DFT results

G0W0@r2SCAN gives ZrNbB2 (space group Amm2, No. 38) a G0W0/r2SCAN relative band narrowing at E_F of -1 %, a r2SCAN+G0W0 occupied QP bandwidth of 11.16 eV and a G0W0 quasiparticle weight at the Fermi level (r2SCAN starting point) of 0.72.
G0W0@r2SCAN gives Cs2HgAsI6 (space group Fm-3m, No. 225) a G0W0/r2SCAN relative band narrowing at E_F of -10 %, a r2SCAN+G0W0 occupied QP bandwidth of 6.01 eV and a G0W0 quasiparticle weight at the Fermi level (r2SCAN starting point) of 0.70.
G0W0@r2SCAN gives Ca3Bi4O12 (space group Im-3m) a G0W0/r2SCAN relative band narrowing at E_F of -8 %, a r2SCAN+G0W0 occupied QP bandwidth of 13.49 eV and a G0W0 quasiparticle weight at the Fermi level (r2SCAN starting point) of 0.676.
G0W0@r2SCAN predicts that TaS2 (space group P63/mmc) has a G0W0/r2SCAN relative band narrowing at E_F of -2 %, a r2SCAN+G0W0 occupied QP bandwidth of 6.61 eV and a G0W0 quasiparticle weight at the Fermi level (r2SCAN starting point) of 0.642.
G0W0@r2SCAN gives CsBa2Bi2O7 (space group I4mm) a G0W0/r2SCAN relative band narrowing at E_F of -10 %, a r2SCAN+G0W0 occupied QP bandwidth of 13.50 eV and a G0W0 quasiparticle weight at the Fermi level (r2SCAN starting point) of 0.627.
G0W0@r2SCAN gives KHf3Te6 (space group P-3m1, No. 164) a G0W0/r2SCAN relative band narrowing at E_F of -6 %, a r2SCAN+G0W0 occupied QP bandwidth of 6.20 eV and a G0W0 quasiparticle weight at the Fermi level (r2SCAN starting point) of 0.684.
G0W0@r2SCAN gives CaIn5O8 (space group R-3m, No. 166) a G0W0/r2SCAN relative band narrowing at E_F of -6 %, a r2SCAN+G0W0 occupied QP bandwidth of 2.68 eV and a G0W0 quasiparticle weight at the Fermi level (r2SCAN starting point) of 0.642.
G0W0@r2SCAN predicts that Ba2Cd3Bi4 (space group Cmce, No. 64) has a G0W0/r2SCAN relative band narrowing at E_F of -2 %, a r2SCAN+G0W0 occupied QP bandwidth of 5.31 eV and a G0W0 quasiparticle weight at the Fermi level (r2SCAN starting point) of 0.707.
G0W0@r2SCAN gives Mg5SbI4 (space group I4/m, No. 87) a G0W0/r2SCAN relative band narrowing at E_F of 1 %, a r2SCAN+G0W0 occupied QP bandwidth of 1.66 eV and a G0W0 quasiparticle weight at the Fermi level (r2SCAN starting point) of 0.691.
G0W0@r2SCAN gives InSn2S4 (space group Cmmm, No. 65) a G0W0/r2SCAN relative band narrowing at E_F of -6 %, a r2SCAN+G0W0 occupied QP bandwidth of 9.01 eV and a G0W0 quasiparticle weight at the Fermi level (r2SCAN starting point) of 0.71.
G0W0@r2SCAN gives dizirconium silicide (space group I4/mcm, No. 140) a G0W0/r2SCAN relative band narrowing at E_F of 3 %, a r2SCAN+G0W0 occupied QP bandwidth of 10.16 eV and a G0W0 quasiparticle weight at the Fermi level (r2SCAN starting point) of 0.70.
G0W0@r2SCAN gives NaSn3Se4 (space group I4/mmm) a G0W0/r2SCAN relative band narrowing at E_F of -4 %, a r2SCAN+G0W0 occupied QP bandwidth of 8.36 eV and a G0W0 quasiparticle weight at the Fermi level (r2SCAN starting point) of 0.72.
G0W0@r2SCAN predicts that Bi2InTe4 (space group R-3m, No. 166) has a G0W0/r2SCAN relative band narrowing at E_F of -4 %, a r2SCAN+G0W0 occupied QP bandwidth of 6.10 eV and a G0W0 quasiparticle weight at the Fermi level (r2SCAN starting point) of 0.724.
G0W0@r2SCAN gives HfZrC2 (space group P4/mmm) a G0W0/r2SCAN relative band narrowing at E_F of -2 %, a r2SCAN+G0W0 occupied QP bandwidth of 6.16 eV and a G0W0 quasiparticle weight at the Fermi level (r2SCAN starting point) of 0.733.
G0W0@r2SCAN predicts that TiP-type HfAs has a G0W0/r2SCAN relative band narrowing at E_F of -2 %, a r2SCAN+G0W0 occupied QP bandwidth of 7.41 eV and a G0W0 quasiparticle weight at the Fermi level (r2SCAN starting point) of 0.741.
G0W0@r2SCAN gives beta-BaZn2As2 (space group I4/mmm) a G0W0/r2SCAN relative band narrowing at E_F of -17 %, a r2SCAN+G0W0 occupied QP bandwidth of 5.90 eV and a G0W0 quasiparticle weight at the Fermi level (r2SCAN starting point) of 0.757.